First-principles data

Ba<sub>3</sub>Sc<sub>2</sub>WO<sub>9</sub> [No. 164], neutral interstitial scandium, periodic cell with 30 atoms by SG4 -> calculated largest spacing between adjacent energy levels near the Fermi level 2.113 eV, calculated E<sub>LUMO</sub> − E<sub>HOMO</sub> 0.000 eV
ReCl<sub>2</sub>Br<sub>2</sub> [No. 71], selenium at the chlorine position, 1 out of 12 by PBEsol0 (remark: doubtful) -> calculated largest spacing between adjacent energy levels near the Fermi level 1.458 eV
In<sub>8</sub>Se<sub>7</sub>S [No. 156] by GAM -> calculated largest spacing between adjacent energy levels near the Fermi level 0.576 eV, calculated E<sub>LUMO</sub> − E<sub>HOMO</sub> 0.576 eV
Ga<sub>7</sub>P<sub>4</sub>As<sub>3</sub> [No. 8], mercury at the gallium position (site 7 of 7), 1 out of 14 by r2SCAN -> calculated largest spacing between adjacent energy levels near the Fermi level 1.257 eV, calculated E<sub>LUMO</sub> − E<sub>HOMO</sub> 0.000 eV
Cd<sub>5</sub>ZnS<sub>3</sub>Se<sub>3</sub> [No. 6] by HSE06 -> calculated largest spacing between adjacent energy levels near the Fermi level 1.788 eV, calculated E<sub>LUMO</sub> − E<sub>HOMO</sub> 1.788 eV
Sc<sub>7</sub>AlN<sub>8</sub> [No. 47], neutral nitrogen vacancy defect (site 4 of 4), periodic cell with 32 atoms by HSE06 -> calculated largest spacing between adjacent energy levels near the Fermi level 0.404 eV, calculated E<sub>LUMO</sub> − E<sub>HOMO</sub> 0.000 eV
GeSi<sub>4</sub> [No. 119] by MGGAC -> calculated largest spacing between adjacent energy levels near the Fermi level 1.178 eV, calculated E<sub>LUMO</sub> − E<sub>HOMO</sub> 1.178 eV; vs measured: Si0.8Ge0.2 (alloy, amorphous): optical gap = 1.62 eV (film, hydrogenated (a-Si1-xGex:H), glow discharge)
Cd<sub>4</sub>HfSnO<sub>8</sub> [No. 10] by LC-ωPBE -> calculated largest spacing between adjacent energy levels near the Fermi level 7.884 eV, calculated E<sub>LUMO</sub> − E<sub>HOMO</sub> 7.884 eV